Task: estimate the DFT (PBE) result for silver antimony disulfide (R3m).
Answer: stiffness matrix element C13 42.26 GPa, stiffness matrix element C33 120.0 GPa, stiffness matrix element C44 7.55 GPa, polycrystalline Poisson's ratio ν (Hill average) 0.378, longitudinal wave velocity of the polycrystalline aggregate 3.826 km s⁻¹ and polycrystalline shear wave velocity 1.695 km s⁻¹